DFT results

According to r²SCAN+U, Cs2UBr6 (space group No. 225) has a bromine 4p band centre (filled states only, valence band top at zero) of -1.94 eV. According to r²SCAN+rVV10, Tl2TeAt4 (space group No. 139) has a tellurium 5p band centre (filled states only, valence band top at zero) of -2.51 eV, a 6p orbital population per At atom (occupied states) of 5.1 and an astatine 6p band centre (filled states only, valence band top at zero) of -2.00 eV.